First-principles data

Calculations on Al5 Co2 Ir1 Ni1 Ru1 in #38 with HSE06 yield a formation energy of -0.8 eV/atom.

With SevenNet-0 (machine-learned potential), we obtain for Hf2 N5 Ti3 in #139 a formation energy of -1.8 eV/atom.

With LAK, we obtain for Hf4 Mo1 N6 Nb1 in #38 (remark: doubtful: it includes the strain energy of another functional's geometry) a formation energy of -1.5 eV/atom.

With vdW-DF3-opt2, we obtain for Pt2 S2 Se4 Ti1 in #164 (remark: doubtful: it includes the strain energy of another functional's geometry) a formation energy of -0.7 eV/atom.

With PET-MAD-S 1.6 (machine-learned potential), we obtain for Cd1 Pb2 S4 Sn1 in #160 a formation energy of -0.6 eV/atom.

With GGA-PBEsol, we obtain for Cu1 Sb1 Te2 in #11 a formation energy of 0.0 eV/atom.

With LDA, we obtain for Cu3 Mg1 in #221 a formation energy of 0.0 eV/atom.

Calculations on ZrGeW2Si2 in Amm2 with r²SCAN yield a formation energy of 0.1 eV/atom.

With r²SCAN, we obtain for Ca1 O8 V3 in #11 a formation energy of -2.7 eV/atom.

With GGA-PBEsol, we obtain for Co6 Fe2 Ni1 Sc3 in #166 a formation energy of -0.3 eV/atom.

Experimentally, Ni2Ge (Pnma) has a formation enthalpy of -110.1 kJ/mol. Calculations on Ni2Ge in P63/mmc with HSE06 (remark: doubtful: it includes the strain energy of another functional's geometry) yield a formation energy of -0.3 eV/atom.

With BLYP, we obtain for Ti5Ni4Al in P4/mmm (remark: doubtful: it includes the strain energy of another functional's geometry) a formation energy of -0.4 eV/atom.

With r2SCAN+rVV10, we obtain for K2N2F in C2/m a formation energy of -1.3 eV/atom.

Calculations on Ag1 Cd1 S2 Tl1 in #13 with LDA yield a formation energy of -0.4 eV/atom.

Calculations on Co4 Ti1 Zr3 in #47 with BEEF-vdW (remark: doubtful: it includes the strain energy of another functional's geometry) yield a formation energy of -0.3 eV/atom.

Calculations on Ge1 Hf1 O3 in #160 with r²SCAN yield a formation energy of -2.7 eV/atom.

Calculations on Hf2 S5 Te3 Zr2 in #6 with LDA (remark: doubtful: it includes the strain energy of another functional's geometry) yield a formation energy of -1.4 eV/atom.

With HSE06, we obtain for Cr2Te3 in R-3 (remark: doubtful: it includes the strain energy of another functional's geometry) a formation energy of -0.5 eV/atom.

Calculations on CrV2NbN4 in R3m with RPA@PBEsol (remark: doubtful: it includes the strain energy of another functional's geometry) yield a formation energy of -0.9 eV/atom.

Calculations on C4 Pb5 Si1 in #8 with PET-MAD-S 1.6 (machine-learned potential) yield a formation energy of 0.7 eV/atom.

Calculations on Se5 Sn4 Te3 Zn4 in #35 with r2SCAN+rVV10 yield a formation energy of -0.4 eV/atom.

Calculations on FePt4Ni4 in I4/mmm with MACE-MPA-0 (machine-learned potential) yield a formation energy of -0.1 eV/atom.

With r²SCAN, we obtain for Bi2 O6 Sr1 Ti1 in #146 a formation energy of -2.3 eV/atom.

With optB88-vdW, we obtain for Hg5 S3 Se1 Te1 in #160 (remark: doubtful: it includes the strain energy of another functional's geometry) a formation energy of -0.3 eV/atom.

Calculations on Ag3 Cd2 Cu1 Ge2 S4 Se4 in #5 with HSE06 yield a formation energy of -0.4 eV/atom.

Calculations on Hf1 Mg1 Rh4 Zn2 in #123 with LAK (remark: doubtful: it includes the strain energy of another functional's geometry) yield a formation energy of -0.7 eV/atom.

Calculations on Au1 Co1 S2 in #13 with HSE06 yield a formation energy of -0.4 eV/atom.

With LDA, we obtain for Se6 Ta1 Te2 W3 in #187 (remark: doubtful: it includes the strain energy of another functional's geometry) a formation energy of -0.5 eV/atom.

With HSE06, we obtain for Hf1 Se4 Sr2 in #139 a formation energy of -1.8 eV/atom.

With HSE06, we obtain for Hf1 Mo2 Si4 Zr3 in #71 (remark: doubtful: it includes the strain energy of another functional's geometry) a formation energy of -0.9 eV/atom.

With r²SCAN, we obtain for Mn2 Nb1 W1 in #123 (P4/mmm order with 67% unlike pairs) a formation energy of 0.1 eV/atom.

With GGA-PBEsol, we obtain for PtCo3Al4 in Im-3m a formation energy of -0.7 eV/atom.